Calculations on a layer of atomic O on the Mo/Si-terminated tetragonal MoSi2(110) surface (9.3 O atoms/nm²) with BEEF-vdW on rescaled rev-vdW-DF2 geometries (remark: the same calculation in rev-vdW-DF2 missed its lab check on pure metals) yield an E_ads per O atom vs. gas-phase H2O − H2, negative when exothermic of -0.66 eV.